First-principles data

[PBEsol on r2SCAN+rVV10 geometries] ferroelectric Pca2_1 HfO2(001) film sandwiched between Mo(110) electrodes under short-circuit conditions, 8 cation planes thick, bcc Mo strained to fit the film, abrupt single-domain model, polarization counted from cubic fluorite, with 1/2 O removed for each outermost cation at its top interface, polarized toward the top interface (remark: the same calculation in HSE06 missed its lab check): electron barrier Φe at the interface with negative bound polarization charge = 1.50 eV, n-type SBH (polarization into the interface) = 0.83 eV, hole barrier Φh at the interface with negative bound polarization charge = 2.84 eV, hole barrier height for polarization directed toward the interface = 3.52 eV
[LDA on r2SCAN+rVV10 geometries] ferroelectric o-phase (Pca21) Hf0.5Zr0.5O2 (001) layer between two grounded Ti-terminated TiN (111) contacts, 8 cation planes, ordered alloy model, TiN in the rock-salt structure strained to fit the film, abrupt interfaces with a single polar domain, P counted from cubic fluorite, 1/2 O taken out for each outermost cation at the top interface, polarized toward the top interface (remark: the same calculation in HSE06 missed its lab check; the film became distorted at an interface): electron barrier Φe at the interface with negative bound polarization charge = 0.80 eV, n-type SBH (polarization into the interface) = 0.32 eV
[PBEsol with a finer k-mesh on r2SCAN+rVV10 geometries] wurtzite AlN(0001) film sandwiched between two Al(111) electrodes under short-circuit boundary conditions, film thickness 12 cation planes, face-centered cubic aluminum strained in-plane to match the film, atomically sharp interfaces, single-domain state (remark: the same calculation in HSE06 missed its lab check; an electrode reconstructed): electron barrier Φe at the interface with negative bound polarization charge = 1.81 eV, n-type SBH (polarization into the interface) = 1.92 eV, hole barrier Φh at the interface with negative bound polarization charge = 2.42 eV, hole barrier height for polarization directed toward the interface = 2.30 eV
[HSE06 band edges on the r2SCAN+rVV10 line-up] a shorted capacitor of tetragonal (P42/nmc) HfO2 (100) between Ir(110) electrodes, 8 cation planes thick, clamped to the polar phase's lattice, pseudocubic indices, fourfold axis in the plane along the polar phase's long axis, fcc Ir strained to fit the film, abrupt single-domain model (remark: this method missed its lab check): average electron Schottky barrier of the top and bottom interfaces = 2.58 eV, p-type SBH (average of both contacts) = 3.60 eV
[PBEsol on r2SCAN+rVV10 geometries] MIM capacitor of t-phase (P42/nmc) ZrO2 (100) with its N-terminated TiN(111) top and bottom electrodes shorted, 8 cation planes, film clamped to the polar phase's lattice, pseudocubic indices, fourfold axis in-plane along the polar phase's long axis, rock-salt TiN strained to the film, abrupt single-domain model (remark: the same calculation in HSE06 missed its lab check; an electrode reconstructed): average electron Schottky barrier of the top and bottom interfaces = 1.56 eV, p-type SBH (average of both contacts) = 2.47 eV
[TASK on r2SCAN+rVV10 geometries] a shorted capacitor of polar (Pca21) ZrO2 (001) between B-ended ZrB2(0001) electrodes, 8 cation planes thick, AlB2-type ZrB2 strained to fit the film, abrupt single-domain model, polarization counted from cubic fluorite (remark: the same calculation in HSE06 missed its lab check): n-type SBH (polarization into the interface) = 2.46 eV
[HSE06 band edges on the r2SCAN+rVV10 line-up] a shorted capacitor of polar (Pca21) Hf0.5Zr0.5O2 (001) on Ti-ended TiN(111) and under RuAl(110), 8 cation planes thick, ordered alloy, rock-salt TiN and CsCl-type RuAl strained to fit the film, abrupt single-domain model, polarization counted from cubic fluorite, polarized toward the top interface (remark: this method missed its lab check): electron barrier Φe at the interface with negative bound polarization charge = 1.45 eV, n-type SBH (polarization into the interface) = 2.26 eV, hole barrier Φh at the interface with negative bound polarization charge = 4.35 eV, hole barrier height for polarization directed toward the interface = 3.53 eV
[r2SCAN+rVV10] short-circuited TiC(111)/ZnO(0001)/TiC(111) capacitor with a wurtzite film and C-terminated electrodes, monodomain ferroelectric 8 cation layers thick, rocksalt-structured TiC strained to be commensurate with it, sharp interfaces (remark: the same calculation in HSE06 missed its lab check; the electrode is strained by up to 5.7%; an electrode reconstructed; sensitive to the k-mesh; a band edge is near the Fermi level in r2SCAN+rVV10, so carriers may spill into the film): electron barrier Φe at the interface with negative bound polarization charge = -1.20 eV, n-type SBH (polarization into the interface) = -0.34 eV, hole barrier Φh at the interface with negative bound polarization charge = 2.39 eV, hole barrier height for polarization directed toward the interface = 1.53 eV
[PBEsol with a finer k-mesh on r2SCAN+rVV10 geometries] ferroelectric Pca2_1 Hf0.5Zr0.5O2(001) film sandwiched between Mo(110) electrodes under short-circuit conditions, 8-cation-plane ordered film, bcc Mo strained to the film lattice, abrupt single-domain model, cubic fluorite as the zero of polarization, at the top interface every outermost cation replaced by V and 1/2 O added for each, P directed away from the top interface (remark: the same calculation in HSE06 missed its lab check; sensitive to spin): electron barrier Φe at the interface with negative bound polarization charge = 1.89 eV, n-type SBH (polarization into the interface) = 1.23 eV, hole barrier Φh at the interface with negative bound polarization charge = 2.17 eV, hole barrier height for polarization directed toward the interface = 2.83 eV
[PBEsol with a finer k-mesh on r2SCAN+rVV10 geometries] a shorted capacitor of polar (Pca21) HfO2 (001) between W(110) electrodes, 8 cation planes thick, bcc W strained to fit the film, abrupt single-domain model, polarization counted from cubic fluorite, with 1/2 O removed and 1/2 N added for each outermost cation at its top interface, polarized away from the top interface (remark: the same calculation in HSE06 missed its lab check): electron barrier Φe at the interface with negative bound polarization charge = 1.50 eV, n-type SBH (polarization into the interface) = 2.01 eV, hole barrier Φh at the interface with negative bound polarization charge = 2.91 eV, hole barrier height for polarization directed toward the interface = 2.40 eV
[HSE06 band edges on the r2SCAN+rVV10 line-up] short-circuited oxide capacitor of tetragonal BaTiO3 (001) (P4mm) on SrRuO3(001) and under SrVO3(001), both electrodes with SrO termination, 17 cation planes thick, ending in TiO2, cubic perovskite SrRuO3 and cubic perovskite SrVO3 strained to fit the film, abrupt single-domain model, polarized away from the top interface, reached by spontaneous reversal from the opposite polarity (remark: this method missed its lab check; sensitive to spin; a band edge is near the Fermi level in r2SCAN+rVV10, so carriers may spill into the film): electron barrier Φe at the interface with negative bound polarization charge = 0.94 eV, n-type SBH (polarization into the interface) = 0.58 eV, hole barrier Φh at the interface with negative bound polarization charge = 2.39 eV, hole barrier height for polarization directed toward the interface = 2.74 eV
[RPBE on r2SCAN+rVV10 geometries] short-circuited oxide capacitor of tetragonal PbTiO3 (001) (P4mm) on SrRuO3(001) and under SrVO3(001), both electrodes with SrO termination, 17 cation planes thick, ending in TiO2, cubic perovskite SrRuO3 and cubic perovskite SrVO3 strained to fit the film, abrupt single-domain model, polarized away from the top interface (remark: the same calculation in HSE06 missed its lab check; carriers spilled into the film in r2SCAN+rVV10, so barriers and fields reflect a pinned band edge, not the interface): electron barrier Φe at the interface with negative bound polarization charge = 0.82 eV, n-type SBH (polarization into the interface) = -0.29 eV, hole barrier Φh at the interface with negative bound polarization charge = 0.88 eV, hole barrier height for polarization directed toward the interface = 1.98 eV
[HSE06 band edges on the r2SCAN+rVV10 line-up] shorted capacitor of wurtzite Al0.67Sc0.33N (0001) on Pt(111) and under Zr-ended ZrN(111), 8 cation planes thick, ordered alloy with zigzag chains of the rarer cation, fcc Pt and rock-salt ZrN strained to fit the film, abrupt single-domain model, polarized away from the top interface (remark: this method missed its lab check): electron barrier Φe at the interface with negative bound polarization charge = 1.33 eV, n-type SBH (polarization into the interface) = 2.59 eV, hole barrier Φh at the interface with negative bound polarization charge = 2.97 eV, hole barrier height for polarization directed toward the interface = 1.71 eV
[PBEsol on r2SCAN+rVV10 geometries] short-circuited VN(001)/PbTiO3(001)/VN(001) heterostructure with PbTiO3 in the tetragonal P4mm phase, 16 cation planes thick, ending in TiO2 below and PbO above, rock-salt VN strained to fit the film, abrupt single-domain model, polarized toward the top interface (remark: the same calculation in HSE06 missed its lab check; the electrode is strained by up to 5.3%; sensitive to spin; carriers spilled into the film in r2SCAN+rVV10, so barriers and fields reflect a pinned band edge, not the interface; electrons in the film probably pin an interface's barrier): electron barrier Φe at the interface with negative bound polarization charge = 0.02 eV, n-type SBH (polarization into the interface) = -0.12 eV, hole barrier Φh at the interface with negative bound polarization charge = 1.67 eV, hole barrier height for polarization directed toward the interface = 1.82 eV
[RPBE on r2SCAN+rVV10 geometries] ferroelectric Pca2_1 Hf0.5Zr0.5O2(111) film sandwiched between Ru(0001) electrodes under short-circuit conditions, 6-cation-plane ordered-alloy film, hcp Ru electrodes strained to the film's in-plane lattice, abrupt monodomain model, P referenced to cubic fluorite, top electrode's interfacial plane replaced by Ta, polarization directed toward the top interface (remark: the same calculation in HSE06 missed its lab check; the film became distorted at an interface): electron barrier Φe at the interface with negative bound polarization charge = 1.57 eV, n-type SBH (polarization into the interface) = 1.08 eV, hole barrier Φh at the interface with negative bound polarization charge = 2.56 eV, hole barrier height for polarization directed toward the interface = 3.05 eV
[PBEsol in Quantum ESPRESSO on r2SCAN+rVV10 geometries] ferroelectric Pca2_1 HfO2(001) film sandwiched between Pd(111) electrodes under short-circuit conditions, thickness 8 cation planes, fcc-Pd strained in plane to the ferroelectric, atomically sharp interfaces, monodomain, polarization with respect to the cubic fluorite phase (remark: the same calculation in HSE06 missed its lab check; the electrode is strained by up to 5.3%; an electrode reconstructed): electron barrier Φe at the interface with negative bound polarization charge = 2.41 eV, n-type SBH (polarization into the interface) = 3.12 eV, hole barrier Φh at the interface with negative bound polarization charge = 2.04 eV, hole barrier height for polarization directed toward the interface = 1.32 eV
[RPBE on r2SCAN+rVV10 geometries] ferroelectric Pca2_1 HfO2(001) film sandwiched between Zr(0001) electrodes under short-circuit conditions, 8-cation-layer monodomain film, sharp interfaces, hcp Zr electrodes strained to the film lattice, P referenced to cubic fluorite (remark: the same calculation in HSE06 missed its lab check; the electrode is strained by up to 7.1%; an electrode reconstructed): electron barrier Φe at the interface with negative bound polarization charge = 0.99 eV, n-type SBH (polarization into the interface) = 1.24 eV, hole barrier Φh at the interface with negative bound polarization charge = 3.57 eV, hole barrier height for polarization directed toward the interface = 3.33 eV
[PBEsol on r2SCAN+rVV10 geometries] ferroelectric Pca2_1 ZrO2(001) film sandwiched between Ti(0001) electrodes under short-circuit conditions, 8-cation-layer monodomain film, sharp interfaces, hcp Ti electrodes strained to the film lattice, P referenced to cubic fluorite (remark: the same calculation in HSE06 missed its lab check; the film became distorted at an interface): electron barrier Φe at the interface with negative bound polarization charge = 0.66 eV, n-type SBH (polarization into the interface) = 0.36 eV
[PBEsol with a finer k-mesh on r2SCAN+rVV10 geometries] MFM capacitor at 0 V (ferroelectric: tetragonal P4mm PbTiO3 (001), both electrodes: Cu (001)), thickness 16 cation planes, terminated by TiO2 at the lower and PbO at the upper interface, face-centered cubic copper strained to match the film, abrupt junctions, single domain, P spontaneously reversed to point to the top electrode (remark: the same calculation in HSE06 missed its lab check; the electrode is strained by up to 8.7%; a band edge is near the Fermi level in r2SCAN+rVV10, so carriers may spill into the film): electron barrier Φe at the interface with negative bound polarization charge = 0.74 eV, n-type SBH (polarization into the interface) = 0.10 eV, hole barrier Φh at the interface with negative bound polarization charge = 0.92 eV, hole barrier height for polarization directed toward the interface = 1.56 eV
[PBEsol with a finer k-mesh on r2SCAN+rVV10 geometries] shorted MFM stack of CoSi2(110)/o-Hf0.5Zr0.5O2(001) (Pca21)/CoSi2(110), t = 8 cation layers, ordered alloy, fluorite CoSi2 strain-matched to the film, abrupt monodomain model, P = 0 for cubic fluorite (remark: the same calculation in HSE06 missed its lab check): n-type SBH (polarization into the interface) = 1.70 eV
[RPBE on r2SCAN+rVV10 geometries] a shorted capacitor of wurtzite Al0.86Sc0.14N (0001) between N-ended MoN(0001) electrodes, 8 cation planes thick, ordered alloy with zigzag chains of the rarer cation, NiAs-type MoN strained to fit the film, abrupt single-domain model (remark: the same calculation in HSE06 missed its lab check; an electrode reconstructed; sensitive to spin): electron barrier Φe at the interface with negative bound polarization charge = 2.45 eV, n-type SBH (polarization into the interface) = 3.13 eV, hole barrier Φh at the interface with negative bound polarization charge = 1.10 eV, hole barrier height for polarization directed toward the interface = 0.42 eV
[HSE06 band edges on the r2SCAN+rVV10 line-up] ferroelectric Pca2_1 ZrO2(001) film sandwiched between W(110) electrodes under short-circuit conditions, 8 cation planes thick, bcc W strained to fit the film, abrupt single-domain model, polarization counted from cubic fluorite, with 1 O added for each outermost cation at its top interface, polarized toward the top interface (remark: this method missed its lab check): electron barrier Φe at the interface with negative bound polarization charge = 1.93 eV, n-type SBH (polarization into the interface) = 1.70 eV, hole barrier Φh at the interface with negative bound polarization charge = 3.62 eV, hole barrier height for polarization directed toward the interface = 3.85 eV